DFT results

Calculations on CrCoH in No. 51 with DFT (r2SCAN) yield an absorption of a small sphere in water (400 to 700 nm) of 8.4 μm²/μm³ and an absorption of a small sphere in water (700 to 1350 nm) of 3.0 μm²/μm³.